DFT results

With r2SCAN+rVV10, we obtain for Mn2MgCl6 (space group C2/m) (remark: not the ground state) an E_f of -1.9 eV/atom.

Calculations on W2V6Ti3Ta (space group R3m) with HSE06 yield an E_f of 0.0 eV/atom.